DFT results

Crystal, Functional, Remark, n-type SBH [eV], p-type SBH [eV]
tetragonal NbP (001)/monoclinic NiWO4 (010) interface, r2SCAN+rVV10 with HSE06 band edges, this method failed a lab check: a barrier's change between two metals on one substrate, 0.526, 3.36
tetragonal FePt (001)/rhombohedral CuGaO2 (01-12) interface, r2SCAN+rVV10 with HSE06 band edges, this method failed a lab check: a barrier's change between two metals on one substrate, 1.18, 1.26
monoclinic Nb2Se (100)/cubic VFeSb (110) interface, r2SCAN+rVV10 with HSE06 band edges, this method failed a lab check: a barrier's change between two metals on one substrate, 0.612, 0.833
cubic Cu (100)/tetragonal ZnGeAs2 (100) interface, r2SCAN+rVV10 with HSE06 band edges, this method failed a lab check: a barrier's change between two metals on one substrate, 0.574, 0.447